Relaxed structures from a DFT study of an O vacancy near the interface of HfO2 on GaN(0001)

They can include metastable forms and reference structures, such as a clean host or a free molecule. Learned potentials proposed many of the starting structures, and made any amorphous part.

A periodic cell (Ga75H4Hf36N75O72, charge +1, net moment 1 μB), relaxed in r2SCAN:
262
Lattice="11.4785 0 0 -0.4415 11.47 0 0.3635 -0.1144 23.3649" pbc="T T T"
N 6.707 0.444 0.095
N 8.964 2.623 0.121
N 5.764 3.43 0.102
N 2.538 4.032 0.118
N 10.235 7.886 0.073
N 0.978 10.268 0.075
N 0.578 1.669 0.173
N 10.99 4.736 0.165
N 4.829 6.428 0.189
N 1.8 7.051 0.233
N 6.966 8.659 0.213
N 4.122 9.37 0.2
N 8.001 5.655 0.278
N 9.324 10.959 0.279
N 3.659 1.02 0.364
Ga 0.514 8.458 0.722
Ga 8.798 9.103 0.673
Ga 8.477 0.868 0.796
Ga 7.545 3.812 0.803
Ga 4.356 4.607 0.752
Ga 9.828 6.122 0.817
Ga 5.813 10.105 0.84
Ga 2.778 10.635 0.762
Ga 5.388 1.668 0.874
Ga 2.237 2.236 0.921
Ga 10.738 2.945 0.865
Ga 1.228 5.275 0.876
Ga -0.343 11.451 0.925
Ga 6.621 6.881 0.958
Ga 3.524 7.66 0.961
N 8.457 0.798 2.749
N 4.43 4.613 2.739
N 0.491 8.436 2.707
N 8.866 9.176 2.69
N 2.711 10.71 2.746
N 0.055 -0.012 2.834
N 5.37 1.582 2.803
N 2.264 2.299 2.841
N 10.666 3.041 2.817
N 7.565 3.851 2.762
N 1.343 5.351 2.807
N 9.766 6.135 2.772
N 5.803 10.016 2.79
N 6.653 6.892 2.856
N 3.559 7.669 2.864
Ga 6.701 0.311 3.425
Ga 3.604 1.017 3.41
Ga 8.886 2.569 3.418
Ga 5.788 3.374 3.405
Ga 2.69 4.096 3.427
Ga 11.062 4.84 3.436
Ga 8.01 5.626 3.431
Ga 4.878 6.375 3.443
Ga 1.772 7.151 3.415
Ga 10.199 7.935 3.368
Ga 7.119 8.709 3.397
Ga 4.04 9.472 3.415
Ga 0.961 10.187 3.411
Ga 9.303 10.948 3.387
Ga 0.495 1.778 3.459
N 10.2 7.929 5.335
N 9.315 10.976 5.342
N 6.693 0.289 5.367
N 3.599 1.033 5.358
N 0.491 1.798 5.393
N 8.879 2.572 5.375
N 5.802 3.358 5.355
N 2.7 4.105 5.372
N 11.074 4.86 5.386
N 8 5.638 5.378
N 4.903 6.401 5.384
N 1.797 7.157 5.365
N 7.118 8.698 5.356
N 4.035 9.457 5.361
N 0.944 10.204 5.363
Ga 11.524 0.004 5.981
Ga 8.454 0.783 6.009
Ga 5.368 1.564 5.972
Ga 2.267 2.308 5.975
Ga 10.643 3.074 6.017
Ga 7.567 3.858 6.01
Ga 4.47 4.616 5.989
Ga 1.366 5.374 5.999
Ga 9.762 6.155 6.007
Ga 6.676 6.92 6.006
Ga 3.568 7.679 5.985
Ga 0.476 8.427 6.001
Ga 8.883 9.201 5.995
Ga 5.796 9.973 5.989
Ga 2.711 10.72 5.992
N 11.528 0.019 7.929
N 5.379 1.566 7.915
N 2.27 2.313 7.917
N 4.484 4.621 7.926
N 3.565 7.683 7.94
N 8.888 9.215 7.946
N 5.786 9.98 7.937
N 2.713 10.722 7.939
N 8.457 0.78 7.968
N 10.65 3.07 7.976
N 7.58 3.87 7.971
N 1.374 5.373 7.955
N 9.761 6.153 7.963
N 6.677 6.935 7.973
N 0.472 8.425 7.955
Ga 3.612 1.049 8.516
Ga 5.804 3.345 8.549
Ga 2.724 4.094 8.522
Ga 0.933 10.22 8.538
Ga 6.679 0.282 8.575
Ga 0.517 1.786 8.56
Ga 8.877 2.564 8.589
Ga 11.075 4.873 8.584
Ga 8.006 5.665 8.624
Ga 4.89 6.413 8.553
Ga 1.807 7.164 8.576
Ga 10.178 7.932 8.622
Ga 7.124 8.743 8.588
Ga 4.04 9.451 8.588
Ga 9.346 10.978 8.619
N 3.637 1.057 10.443
N 6.683 0.296 10.528
N 0.556 1.775 10.529
N 5.814 3.354 10.49
N 2.767 4.08 10.465
N 11.087 4.841 10.543
N 4.861 6.426 10.502
N 7.119 8.809 10.531
N 0.943 10.224 10.47
N 8.87 2.56 10.579
N 7.986 5.702 10.612
N 1.784 7.147 10.552
N 10.159 7.96 10.573
N 4.038 9.45 10.56
N 9.372 11.001 10.586
Ga 1.402 5.305 11.039
Ga 6.629 7.049 11.05
Ga 2.706 10.758 11.034
Ga 8.44 0.738 11.141
Ga 5.376 1.581 11.137
Ga 2.336 2.304 11.055
Ga 10.685 3.049 11.05
Ga 7.551 3.884 11.098
Ga 4.514 4.63 11.092
Ga 0.453 8.472 11.078
Ga 11.586 -0.004 11.214
Ga 3.54 7.683 11.19
Ga 5.774 10.03 11.237
Ga 8.872 9.231 11.321
Ga 9.792 6.189 11.392
O 6.088 7.34 12.821
O 2.577 11.02 12.832
O 5.274 1.534 12.948
O 10.649 2.713 12.892
O 1.836 5.159 12.867
O 0.608 8.637 12.946
H 8.8 9.312 12.876
O 2.418 2.421 12.98
O 7.489 3.809 13.005
O 4.73 4.593 13.004
O 0.394 -0.007 13.091
O 8.341 0.677 13.071
O 3.247 7.811 13.081
O 5.637 10.207 13.125
O 8.476 6.315 13.48
Hf 8.806 2.562 13.84
Hf 6.524 5.627 13.813
Hf 1.364 6.954 13.808
Hf 0.606 1.761 14.046
Hf 3.111 4.029 14.048
Hf 4.032 0.714 14.169
Hf 4.897 8.462 14.187
Hf 1.317 10.098 14.279
Hf 6.967 11.14 14.588
O 11.342 5.94 14.82
O 5.025 6.521 14.891
O 6.753 9.072 15.022
O 3.362 10.184 14.977
O 2.081 0.691 15.081
O 9.509 3.952 15.093
O 2.499 5.722 15.209
Hf 9.316 6.045 15.21
O 10.477 1.607 15.311
O 1.466 3.227 15.294
O 1.383 8.2 15.391
O 7.763 1.821 15.482
O 4.103 2.556 15.465
O 5.647 0.343 15.569
O 7.297 5.559 15.64
O -0.117 10.15 15.701
O 8.526 10.742 15.897
O 9.536 7.855 16.211
O 4.326 8.397 16.286
Hf 0.817 4.909 16.368
Hf 3.829 6.508 16.565
Hf 10.736 0.074 16.688
Hf 7.834 8.923 16.711
Hf 5.86 2.073 16.857
Hf 9.246 2.982 16.882
Hf 4.25 10.329 16.9
Hf 0.048 8.498 17.042
Hf 2.546 2.168 17.061
O 5.038 5.091 17.121
O 9.157 5.129 17.217
O 6.236 10.119 17.259
O 2.486 4.397 17.378
O 0.821 1.214 17.468
O 7.328 3.266 17.534
O 11.203 3.701 17.537
O 3.572 0.465 17.631
O 0.224 6.429 17.555
Hf 7.029 5.332 17.741
O 7.084 7.386 17.897
O 9.792 1.361 18.032
O 1.718 8.946 17.981
O 10.563 10.074 18.123
O 4.385 2.74 18.209
O 6.07 0.815 18.36
O 3.439 6.692 18.606
O 8.175 9.547 18.741
Hf 10.267 5.504 18.904
O 4.376 9.753 18.855
Hf 3.78 4.665 18.985
Hf 11.503 2.218 19.159
O 2.099 2.592 19.225
O 10.103 7.536 19.281
Hf 6.363 10.482 19.268
O 5.816 4.869 19.375
O 8.281 5.645 19.407
Hf 2.822 8.668 19.55
O 9.997 3.574 19.645
Hf 4.3 1.028 19.681
Hf 7.941 7.598 19.837
Hf 9.673 10.415 19.935
O 11.407 0.543 20.31
O 8.356 0.118 20.436
O 1.844 4.968 20.406
O 2.471 10.542 20.369
O 6.39 8.848 20.471
O 5.55 2.419 20.711
O 5.7 -0.022 20.778
O 1.399 7.597 20.794
O 11.324 9.73 21.015
O 4.07 4.612 21.141
O 10.35 5.739 21.118
O 3.995 7.683 21.073
O 9.05 8.801 21.142
O 0.234 2.91 21.231
Hf 6.198 4.387 21.247
O 2.943 1.412 21.275
O 7.939 3.296 21.304
Hf 10.863 7.751 21.276
O 6.877 6.46 21.364
Hf 7.1 1.296 21.502
Hf 2.165 3.256 21.481
Hf 1.079 11.244 21.521
Hf 9.985 3.831 21.695
Hf 2.724 6.323 21.655
Hf 5.724 7.999 22.127
H 9.726 10.897 22.629
H 3.989 0.996 22.713
H 8.233 5.778 22.654

A periodic cell (Ga75H4Hf36N75O72, charge +2), relaxed in HSE06:
262
Lattice="11.4785 0 0 -0.4415 11.47 0 0.3635 -0.1144 23.3649" pbc="T T T"
N 6.713 0.455 0.106
N 8.969 2.634 0.144
N 5.773 3.448 0.104
N 2.539 4.061 0.105
N 10.24 7.891 0.084
N 0.976 10.281 0.089
N 0.583 1.69 0.193
N 10.988 4.746 0.174
N 4.827 6.452 0.202
N 6.969 8.666 0.226
N 4.125 9.382 0.209
N 7.997 5.666 0.298
N 1.804 7.061 0.254
N 9.327 10.971 0.295
N 3.656 1.04 0.375
Ga 4.364 4.624 0.748
Ga 0.515 8.467 0.736
Ga 8.803 9.113 0.684
Ga 8.48 0.88 0.817
Ga 7.548 3.823 0.817
Ga 9.823 6.13 0.831
Ga 2.779 10.65 0.772
Ga 0.101 -0.002 0.937
Ga 5.389 1.685 0.873
Ga 2.239 2.257 0.936
Ga 10.738 2.96 0.887
Ga 1.224 5.288 0.891
Ga 5.812 10.113 0.851
Ga 6.622 6.892 0.978
Ga 3.524 7.681 0.978
N 4.418 4.626 2.741
N 0.482 8.447 2.721
N 8.859 9.187 2.701
N 0.048 0.002 2.847
N 8.449 0.809 2.766
N 5.361 1.595 2.804
N 10.657 3.055 2.835
N 7.556 3.861 2.778
N 1.331 5.362 2.821
N 9.757 6.145 2.786
N 5.795 10.027 2.8
N 2.702 10.722 2.755
N 2.254 2.317 2.854
N 6.643 6.903 2.873
N 3.547 7.682 2.879
Ga 6.689 0.324 3.429
Ga 3.595 1.03 3.412
Ga 8.877 2.581 3.429
Ga 5.774 3.386 3.405
Ga 2.679 4.112 3.438
Ga 11.051 4.853 3.45
Ga 8 5.636 3.442
Ga 4.865 6.386 3.448
Ga 1.76 7.162 3.426
Ga 10.189 7.945 3.378
Ga 7.111 8.722 3.404
Ga 4.03 9.484 3.423
Ga 0.951 10.198 3.418
Ga 9.296 10.958 3.396
Ga 0.485 1.792 3.472
N 10.182 7.937 5.349
N 6.675 0.301 5.371
N 3.577 1.043 5.362
N 0.469 1.812 5.409
N 8.865 2.582 5.389
N 5.777 3.367 5.359
N 2.675 4.12 5.387
N 11.053 4.872 5.403
N 7.982 5.647 5.392
N 4.88 6.41 5.391
N 1.774 7.165 5.382
N 7.103 8.71 5.364
N 4.016 9.467 5.37
N 0.924 10.212 5.373
N 9.298 10.983 5.354
Ga 11.506 0.015 5.984
Ga 8.436 0.792 6.009
Ga 5.345 1.572 5.968
Ga 2.247 2.319 5.977
Ga 10.625 3.091 6.033
Ga 7.543 3.862 6.004
Ga 4.447 4.627 5.991
Ga 1.339 5.385 6.016
Ga 9.743 6.166 6.016
Ga 6.651 6.932 5.998
Ga 3.546 7.689 5.986
Ga 0.453 8.437 6.012
Ga 8.867 9.208 6.003
Ga 5.778 9.985 5.986
Ga 2.689 10.73 5.992
N 11.503 0.028 7.935
N 5.346 1.569 7.914
N 2.24 2.322 7.922
N 4.449 4.631 7.934
N 3.534 7.691 7.947
N 5.762 9.989 7.935
N 2.682 10.729 7.942
N 8.434 0.789 7.972
N 10.624 3.099 8.009
N 7.544 3.866 7.966
N 1.329 5.382 7.985
N 9.727 6.164 7.982
N 6.639 6.947 7.968
N 0.439 8.433 7.974
N 8.868 9.218 7.961
Ga 3.581 1.054 8.51
Ga 5.766 3.346 8.536
Ga 2.686 4.102 8.518
Ga 4.858 6.422 8.546
Ga 0.905 10.228 8.543
Ga 6.652 0.29 8.565
Ga 0.487 1.795 8.556
Ga 8.848 2.571 8.586
Ga 11.032 4.899 8.627
Ga 7.957 5.664 8.581
Ga 1.777 7.175 8.58
Ga 10.151 7.937 8.644
Ga 7.097 8.753 8.578
Ga 4.014 9.464 8.576
Ga 9.322 10.986 8.614
N 3.595 1.061 10.44
N 6.653 0.303 10.519
N 0.514 1.792 10.524
N 5.76 3.35 10.482
N 2.714 4.088 10.465
N 4.825 6.431 10.512
N 7.088 8.807 10.524
N 4.012 9.462 10.549
N 0.908 10.226 10.482
N 8.837 2.569 10.583
N 11.009 4.905 10.647
N 7.904 5.682 10.555
N 1.754 7.154 10.561
N 10.132 7.931 10.621
N 9.347 11 10.582
Ga 2.294 2.306 11.042
Ga 6.592 7.046 11.008
Ga 2.676 10.763 11.033
Ga 8.412 0.738 11.124
Ga 5.334 1.575 11.127
Ga 10.65 3.061 11.062
Ga 7.495 3.871 11.067
Ga 4.464 4.627 11.069
Ga 1.373 5.32 11.056
Ga 0.431 8.477 11.095
Ga 11.554 0.007 11.213
Ga 3.511 7.702 11.164
Ga 5.749 10.038 11.222
Ga 9.624 6.186 11.327
Ga 8.838 9.24 11.321
O 6.271 7.275 12.848
O 2.58 10.997 12.838
O 5.234 1.535 12.937
O 10.633 2.681 12.891
O 1.819 5.181 12.883
H 8.759 9.337 12.88
O 8.33 0.683 13.047
O 2.35 2.431 12.962
O 7.473 3.86 12.985
O 4.679 4.562 12.998
O 0.625 8.566 12.967
O 0.384 -0.022 13.09
O 9.127 6.242 13.141
O 3.319 7.808 13.068
O 5.647 10.186 13.116
Hf 8.78 2.571 13.804
Hf 6.381 5.566 13.782
Hf 1.497 6.972 13.868
Hf 0.595 1.742 14.051
Hf 3.063 3.981 14.062
Hf 4.045 0.683 14.183
Hf 4.942 8.481 14.206
Hf 1.319 10.098 14.279
Hf 7.005 11.145 14.587
O 4.991 6.503 14.847
O 11.457 5.937 14.852
O 9.51 3.955 15.041
O 6.785 9.07 15.01
O 3.395 10.163 14.977
O 2.087 0.665 15.054
Hf 9.42 6.053 15.064
O 2.555 5.692 15.238
O 10.476 1.613 15.327
O 1.473 3.211 15.311
O 7.773 1.796 15.427
O 1.449 8.221 15.421
O 4.101 2.533 15.463
O 7.403 5.717 15.468
O 5.67 0.33 15.567
O -0.1 10.137 15.709
O 8.546 10.731 15.891
O 9.574 7.836 16.144
O 4.388 8.38 16.27
Hf 0.866 4.908 16.412
Hf 3.872 6.5 16.593
Hf 10.749 0.062 16.697
Hf 7.875 8.897 16.698
Hf 9.294 2.98 16.833
Hf 5.862 2.054 16.861
Hf 4.288 10.316 16.908
Hf 2.559 2.157 17.1
O 5.111 5.089 17.063
Hf 0.068 8.488 17.056
O 9.195 5.122 17.159
O 6.268 10.091 17.257
O 7.351 3.273 17.428
O 2.542 4.392 17.397
O 0.833 1.194 17.465
O 11.222 3.692 17.534
O 3.607 0.46 17.62
O 0.249 6.42 17.575
Hf 7.093 5.336 17.676
O 7.117 7.372 17.872
O 9.806 1.366 18.014
O 1.728 8.902 18.017
O 10.568 10.054 18.113
O 4.406 2.724 18.222
O 6.096 0.792 18.352
O 3.505 6.671 18.611
O 8.198 9.513 18.738
Hf 10.267 5.492 18.887
O 4.387 9.75 18.854
Hf 3.846 4.657 19.002
Hf 11.501 2.196 19.161
O 2.086 2.573 19.216
O 5.882 4.836 19.326
O 10.118 7.52 19.28
Hf 6.39 10.452 19.267
O 8.291 5.63 19.362
O 10.028 3.576 19.649
Hf 2.838 8.655 19.586
Hf 4.344 0.996 19.695
Hf 7.958 7.578 19.835
Hf 9.691 10.378 19.942
O 11.415 0.515 20.31
O 8.379 0.081 20.433
O 1.915 4.944 20.434
O 2.494 10.517 20.39
O 6.406 8.815 20.46
O 5.589 2.387 20.71
O 5.739 -0.049 20.776
O 1.43 7.558 20.821
O 11.346 9.702 21.009
O 4.148 4.612 21.134
O 10.348 5.728 21.108
O 4.012 7.672 21.091
O 9.069 8.769 21.14
O 0.246 2.887 21.232
Hf 6.248 4.37 21.215
O 2.961 1.393 21.263
O 7.975 3.262 21.306
Hf 10.886 7.725 21.287
O 6.895 6.44 21.366
Hf 7.134 1.271 21.503
Hf 2.168 3.229 21.483
Hf 1.091 11.223 21.521
Hf 10.008 3.823 21.704
Hf 2.769 6.295 21.697
Hf 5.743 7.992 22.14
H 9.725 10.919 22.648
H 3.974 1.014 22.725
H 8.225 5.789 22.677

A periodic cell (Ga75H4Hf36N75O72, charge +1, net moment 1 μB), relaxed in HSE06:
262
Lattice="11.4785 0 0 -0.4415 11.47 0 0.3635 -0.1144 23.3649" pbc="T T T"
N 6.716 0.427 0.09
N 8.946 2.604 0.079
N 5.778 3.379 0.08
N 2.563 3.98 0.121
N 10.976 4.724 0.148
N 4.89 6.382 0.111
N 1.833 7.029 0.149
N 10.251 7.878 0.104
N 0.994 10.257 0.113
N 0.572 1.593 0.175
N 6.996 8.639 0.21
N 4.164 9.345 0.218
N 8.01 5.639 0.272
N 9.329 10.929 0.333
N 3.665 0.981 0.367
Ga 4.368 4.569 0.731
Ga 0.555 8.435 0.716
Ga 8.814 9.082 0.733
Ga 8.482 0.846 0.792
Ga 10.73 2.911 0.822
Ga 7.548 3.79 0.787
Ga 1.257 5.265 0.811
Ga 9.834 6.111 0.83
Ga 2.796 10.597 0.772
Ga 5.389 1.626 0.88
Ga 2.244 2.2 0.905
Ga 6.632 6.862 0.948
Ga 3.554 7.608 0.899
Ga 5.838 10.081 0.851
Ga -0.337 11.39 0.989
N 4.443 4.574 2.722
N 0.513 8.393 2.712
N 8.881 9.134 2.728
N 8.468 0.762 2.755
N 5.378 1.541 2.807
N 2.267 2.256 2.835
N 10.677 3.002 2.788
N 7.575 3.814 2.755
N 1.355 5.317 2.767
N 9.778 6.101 2.781
N 6.663 6.855 2.849
N 3.577 7.619 2.821
N 5.825 9.975 2.8
N 2.729 10.666 2.761
N -0.374 11.415 2.884
Ga 6.712 0.272 3.43
Ga 3.608 0.977 3.41
Ga 8.902 2.534 3.412
Ga 5.797 3.334 3.397
Ga 2.694 4.058 3.406
Ga 11.082 4.8 3.414
Ga 8.02 5.588 3.429
Ga 4.888 6.333 3.432
Ga 1.795 7.104 3.404
Ga 10.224 7.894 3.385
Ga 7.13 8.665 3.414
Ga 4.056 9.418 3.407
Ga 0.982 10.14 3.429
Ga 9.31 10.912 3.413
Ga 0.503 1.747 3.466
N 6.704 0.235 5.372
N 3.603 0.985 5.36
N 0.498 1.758 5.404
N 8.901 2.523 5.375
N 5.806 3.307 5.351
N 2.705 4.061 5.365
N 11.09 4.814 5.377
N 8.013 5.59 5.38
N 4.91 6.351 5.377
N 1.812 7.109 5.366
N 10.217 7.882 5.356
N 7.132 8.646 5.37
N 4.047 9.402 5.363
N 0.955 10.155 5.383
N 9.326 10.922 5.367
Ga 8.464 0.733 6.012
Ga 5.373 1.507 5.967
Ga 2.277 2.264 5.979
Ga 10.661 3.038 6.031
Ga 7.576 3.801 5.992
Ga 4.475 4.568 5.989
Ga 1.375 5.329 6.007
Ga 9.78 6.102 6.009
Ga 6.679 6.868 6.003
Ga 3.58 7.626 5.996
Ga 0.493 8.378 6.019
Ga 8.893 9.146 6.019
Ga 5.808 9.917 5.998
Ga 2.723 10.671 5.998
Ga 11.095 11.432 5.995
N 11.539 -0.022 7.949
N 5.384 1.486 7.908
N 2.282 2.261 7.925
N 7.587 3.792 7.946
N 4.487 4.564 7.934
N 5.8 9.906 7.949
N 2.719 10.671 7.948
N 8.467 0.715 7.967
N 10.673 3.041 8.007
N 1.376 5.329 7.977
N 9.774 6.097 7.975
N 6.676 6.87 7.967
N 3.575 7.623 7.96
N 0.484 8.377 7.981
N 8.895 9.149 7.98
Ga 3.621 0.995 8.536
Ga 5.808 3.263 8.521
Ga 2.722 4.041 8.534
Ga 6.69 0.209 8.58
Ga 0.536 1.743 8.588
Ga 8.895 2.496 8.571
Ga 11.09 4.842 8.636
Ga 8.002 5.589 8.573
Ga 4.902 6.352 8.576
Ga 1.818 7.116 8.603
Ga 10.194 7.874 8.645
Ga 7.127 8.661 8.621
Ga 4.043 9.403 8.594
Ga 0.942 10.178 8.562
Ga 9.358 10.921 8.631
N 6.699 0.188 10.531
N 3.646 1.003 10.465
N 8.897 2.47 10.545
N 5.817 3.238 10.45
N 2.753 4.03 10.473
N 7.97 5.578 10.53
N 4.874 6.351 10.545
N 0.938 10.191 10.5
N 0.573 1.757 10.564
N 1.797 7.111 10.592
N 10.184 7.868 10.612
N 7.117 8.676 10.579
N 4.029 9.406 10.559
N 9.386 10.926 10.599
N 11.093 4.851 10.655
Ga 7.554 3.766 11.025
Ga 8.445 0.656 11.146
Ga 2.373 2.262 11.123
Ga 10.678 3.016 11.06
Ga 4.52 4.518 11.069
Ga 1.459 5.273 11.125
Ga 6.659 6.896 11.098
Ga 0.467 8.443 11.113
Ga 2.707 10.713 11.08
Ga 11.584 -0.024 11.248
Ga 5.398 1.479 11.162
Ga 3.563 7.645 11.19
Ga 9.688 6.112 11.303
Ga 8.88 9.155 11.335
Ga 5.77 9.927 11.263
O 10.61 2.75 12.906
O 7.531 3.651 12.909
O 4.796 4.223 12.899
O 2.042 5.259 12.943
H 8.842 9.242 12.893
O 2.519 11.02 12.87
O 5.381 1.241 12.97
O 2.522 2.393 13.03
O 6.375 6.913 12.961
O 0.643 8.627 12.989
O 0.358 0.082 13.125
O 8.314 0.579 13.074
O 9.193 6.219 13.081
O 3.403 7.825 13.093
O 5.654 9.89 13.142
Hf 8.822 2.438 13.883
Hf 6.436 5.122 13.929
Hf 1.526 7.036 13.886
Hf 0.706 1.929 13.984
Hf 3.921 0.814 14.171
Hf 5.13 8.034 14.207
Hf 3.351 4.333 14.313
Hf 1.226 10.197 14.326
O 4.744 5.959 14.644
Hf 6.86 11.074 14.574
O 11.418 5.988 14.692
O 9.149 4.053 15.013
Hf 9.411 6.167 15.013
O 6.82 8.976 15.024
O 1.907 0.818 15.156
O 1.518 3.399 15.223
O 3.079 10.432 15.166
O 10.472 1.813 15.356
O 2.417 5.909 15.407
O 5.563 0.346 15.547
O 7.702 1.726 15.472
O 4.061 2.567 15.476
O 7.382 6.015 15.548
O 1.426 8.273 15.477
O 11.316 10.171 15.788
O 8.528 10.787 15.858
O 4.282 8.345 16.121
O 9.653 7.94 16.212
Hf 0.689 4.949 16.322
Hf 10.743 0.208 16.684
Hf 5.972 2.148 16.721
Hf 7.883 8.99 16.695
Hf 9.36 3.161 16.868
O 9.923 5.279 16.897
Hf 4.171 10.357 16.867
Hf 2.531 2.241 17.049
Hf 2.966 7.096 17.012
Hf -0.012 8.592 17.151
O 6.21 10.173 17.18
O 7.418 3.55 17.346
O 4.688 5.815 17.297
O 2.424 4.392 17.374
Hf 6.703 5.556 17.517
O 0.7 6.596 17.509
O 0.858 1.215 17.557
O 11.364 3.599 17.573
O 3.587 0.543 17.691
O 6.984 7.548 17.88
O 2.064 8.892 17.854
O 9.791 1.47 18.018
O 4.426 2.842 18.102
O 10.618 10.2 18.178
O 6.151 0.963 18.348
O 8.196 9.636 18.707
Hf 3.833 4.728 18.823
Hf 10.366 5.646 18.875
O 8.384 5.798 18.893
O 4.407 9.871 18.869
O 3.095 6.721 19.055
O 10.377 7.667 19.126
Hf 11.528 2.289 19.191
Hf 6.368 10.587 19.2
O 2.133 2.751 19.313
O 5.864 4.856 19.283
Hf 4.32 1.167 19.647
O 10.071 3.741 19.635
Hf 7.935 7.63 19.746
Hf 2.842 8.931 19.722
Hf 9.655 10.511 19.964
O 11.416 0.585 20.297
O 6.436 8.922 20.439
O 2.347 10.724 20.368
O 8.362 0.196 20.454
O 5.714 0.089 20.743
O 5.546 2.523 20.703
O 1.378 5.125 20.766
O 1.349 7.886 20.838
O 3.904 4.713 20.973
O 9.047 8.778 21.026
O 10.082 5.916 21.078
O 3.995 7.932 21.125
Hf 6.153 4.43 21.201
O 6.899 6.481 21.192
O 11.177 9.884 21.236
O 2.958 1.501 21.317
O 11.667 2.865 21.281
O 7.93 3.432 21.281
Hf 10.843 7.851 21.319
Hf 7.099 1.37 21.52
Hf 2.131 3.359 21.459
Hf 2.644 6.448 21.455
Hf 1.446 -0.045 21.625
Hf 9.995 3.937 21.683
Hf 5.775 8.031 22.078
H 8.27 5.767 22.649
H 3.984 0.972 22.717
H 9.793 10.81 22.69
